First-principles data

## O6PdSr2Te in P21/c, #14
DFT-r2SCAN results
E_f: -1.92 eV atom⁻¹

## CaAlNb2O6 (calcium aluminum niobium oxide) in Imm2, #44
DFT-r2SCAN results
E_f: -2.97 eV atom⁻¹

## Fe2NiBe4Si2 (iron nickel beryllium silicide) in I4/mmm, #139
DFT-r2SCAN results
E_f: -0.20 eV atom⁻¹

## TlAgS2 (thallium silver sulfide) in Pna21, #33
r2SCAN+rVV10 results
E_f: -0.20 eV atom⁻¹

## Li12O5(O2) in Pmmm
DFT-r2SCAN results
E_f: -1.82 eV atom⁻¹

## Rb2ICl in Fm-3m
r2SCAN+rVV10 results
E_f: -1.94 eV atom⁻¹

## Rb2K4O3 in C2/m
DFT-r2SCAN results
E_f: -1.12 eV atom⁻¹

## CoPtO3 (cobalt platinum oxide) in Fddd, #70
r2SCAN+U results
E_f: -0.82 eV atom⁻¹

## Pd-Au-Cd compound Pd6AuCd in P-6m2, #187
DFT-r2SCAN results
E_f: -0.17 eV atom⁻¹

## Na4LiFeF8 (sodium lithium iron fluoride) in Cmmm, #65
r2SCAN+U results
E_f: -2.91 eV atom⁻¹

## BaMnP2 (barium manganese phosphide) in Amm2, #38
DFT-r2SCAN results
E_f: -1.00 eV atom⁻¹

## RbAuBr2 (rubidium gold bromide) in Pnma, #62
r2SCAN+rVV10 results
E_f: -1.04 eV atom⁻¹

## AlC2CsO6 in C2, #5
DFT-PBE results
E_f: -1.91 eV atom⁻¹

## Y4MgH6 in I4/mmm
DFT-r2SCAN results
E_f: -0.67 eV atom⁻¹

## F3Hg3O2Tl in C2/c, #15
r2SCAN+rVV10 results
E_f: -1.16 eV atom⁻¹

## Hg3AlBr4 (mercury aluminum bromide) in P-1, #2
r2SCAN+D4 results
E_f: -0.76 eV atom⁻¹

## CaOsSi in P4/nmm
DFT-r2SCAN results
E_f: -0.54 eV atom⁻¹

## RbCdHfF7 in Cmcm
r2SCAN+rVV10 results
E_f: -3.48 eV atom⁻¹

## FeO6Se2Tl in R3, #146
DFT-PBE results
E_f: -0.89 eV atom⁻¹

## CaHO2V in C2/c, #15
DFT-r2SCAN results
E_f: -2.27 eV atom⁻¹

## K3Zr2Cl9 (potassium zirconium chloride) in P63/m, #176
HSEsol results
E_f: -2.05 eV atom⁻¹

## F10PbTe2 in P-4m2, #115
DFT-r2SCAN results
E_f: -2.31 eV atom⁻¹

## SrHgHf2O6 (strontium mercury hafnium oxide) in R32, #155
DFT-PBE results
E_f: -2.71 eV atom⁻¹

## Br2ClCrCs in P4/mmm, #123
r2SCAN+rVV10 results
E_f: -1.60 eV atom⁻¹